Simulation summary

cubic yttria (#206), defect pair of a H interstitial and Ca on the Y site, in its lowest form at each charge by DD-r2SCAN (remark: its two charges lie on unlike sites or axes; not checked against measurements) → transition level above valence band (+1/0) 1.09 eV, pressure coefficient of the transition level's height above the valence band (+1/0) -13 meV/GPa, pressure coefficient of the transition level's depth below the conduction band (+1/0) 42 meV/GPa